Mg2Ti5C3 (space group R-3m, No. 166)
functional: DFT (PBEsol)
incompressibility: 115 GPa

CaTh3N4 (space group Cmmm, No. 65)
functional: r2SCAN+rVV10
ρ: 9.78 g/cm³
energy above the lowest-energy combination of other phases: 30 meV/atom
cohesive energy of the solid: 6.78 eV atom⁻¹
density of states at the Fermi level: 0.29 per eV per atom

Ti2CrRh (space group P4/mmm, No. 123), (103) face
functional: r2SCAN meta-GGA
surface energy per unit area: 2.45 J/m²

Fe10O11 (space group P-1, No. 2)
functional: r2SCAN+U
energy gain of the lowest magnetic state found (collinear or noncollinear) over the trial's own order: 0.0 meV per magnetic atom
noncollinear stabilization energy with the crystal structure held fixed: 0.0 meV per magnetic atom
noncollinear (NCL) energy gain ΔE vs. the lowest collinear (CL) state: 0.0 meV per magnetic atom
energy gain of noncoplanar order over the lowest coplanar or collinear state: 0.0 meV per magnetic atom
EFM − E_min (minimum over collinear and non-collinear orders): 54 meV per magnetic atom
net magnetization after relaxing the spin orientations: 0.00 T

LiAgI2 (space group P3m1, No. 156)
functional: AFQMC on the volume (with the RPA's size correction)
B_AFQMC: 20.9 GPa
volume from auxiliary-field quantum Monte Carlo: 33.48 A^3/atom
relative change in cell volume on going from DFT to auxiliary-field QMC: -2.5 %

Ba2InOsO6 (space group Fm-3m, No. 225)
functional: HSE06 hybrid DFT
theoretical minimum direct band gap: 2.63 eV

MgZnTi2O6 (space group R3, No. 146)
functional: r2SCAN meta-GGA
incompressibility: 186 GPa

Ag2HgSiTeS3 (space group Cm, No. 8), (010) face
functional: r2SCAN+rVV10
surface energy per unit area: 0.46 J/m²

Ba3AsN (space group Pm-3m)
functional: r2SCAN meta-GGA
ρ: 5.24 g/cm³
energy above the lowest-energy combination of other phases: 76 meV/atom
cohesive energy of the solid: 3.69 eV atom⁻¹

AgCd2AlS4 (space group I-42m)
functional: AMSET (on r2SCAN's bands)
electron mobility in the cell: 173.4 cm²/Vs
hole mobility in the cell: 4.0 cm²/Vs

NpCoPt (space group Imma)
functional: r2SCAN meta-GGA
net spin moment: 0.97 μB/atom

Ca(OH)Cl (space group P63mc, No. 186)
functional: r2SCAN meta-GGA
formation enthalpy: -2.35 eV atom⁻¹

Sc2C (space group P-3m1, No. 164)
functional: r2SCAN meta-GGA
formation enthalpy: -0.55 eV atom⁻¹

CaPtIn2 (space group Cmcm, No. 63)
functional: r2SCAN meta-GGA
ρ: 8.52 g/cm³
energy above the lowest-energy combination of other phases: -52 meV/atom
cohesive energy of the solid: 3.96 eV atom⁻¹
density of states at the Fermi level: 0.40 per eV per atom

K4MnF6 (space group R-3c, No. 167), (10-11) face
functional: r2SCAN+U
surface energy per unit area: 0.40 J/m²

La4CoO8 (space group Cmmm, No. 65)
functional: r2SCAN+U
ρ: 6.88 g/cm³
energy above the lowest-energy combination of other phases: 66 meV/atom

NbFeSi (space group Pnma), no spin
functional: r2SCAN meta-GGA
theoretical bandgap: 0.00 eV

MnPd7 (space group Fm-3m, No. 225)
functional: r2SCAN meta-GGA
mean atomic volume: 14.9 A^3/atom

Sr2CuNiN2 (space group P21/m, No. 11), double counting: following, bands: pbesol, kelvin: 600
functional: PBEsol+DMFT at 600 K
share of the density of states projected onto magnetic ions at the poorer gap edge in dynamical mean-field theory (0 if there is no gap or a wide band sets it): 0.00 %

Hf2InB (space group P63/mmc, No. 194)
functional: r2SCAN meta-GGA
G-modulus: 72 GPa
modulus of elasticity in tension: 177 GPa

Ba3Sr4O7 (space group Immm, No. 71)
functional: r2SCAN meta-GGA
ρ: 5.46 g/cm³
energy above the lowest-energy combination of other phases: 36 meV/atom
cohesive energy of the solid: 5.22 eV atom⁻¹

YHf3N4 (space group P63/mmc, No. 194)
functional: r2SCAN meta-GGA
net spin moment: 0.00 μB/atom

HfSe2S (space group P21/m, No. 11), (001) face
functional: r2SCAN meta-GGA
IP: 5.78 eV

Zr2TiC3 (space group P-3m1, No. 164)
functional: r2SCAN meta-GGA
mean atomic volume: 12.1 A^3/atom